GeP [R3m] / r2SCAN+rVV10 / interband onset 2.07 eV / sunlight absorbed by an opaque piece 66 % / daylight through a 10 nm film 52 % / width of hyperbolic range 0.00 eV / mean interband ε2 from 800 to 2500 nm 0.03